Simulation summary

compound	symmetry	theory	average distance d_avg from Ni to the 11 nearest atoms [Å]
Ti4CoNi3	Amm2	DFT-r2SCAN	2.608
PtNiAl3	P2_1/m, #11	DFT-r2SCAN	2.582